Computed values

With RPBE, we obtain for substitutional Ru on the Rh site at the Σ3 (112)[1-10] symmetric tilt grain boundary of CsCl-type RhAl (area per solute atom of 0.87 nm²) (remark: not checked against measurements) a segregation energy from a substitutional site in bulk RhAl (negative if bound) (most stable site) of 0.16 eV.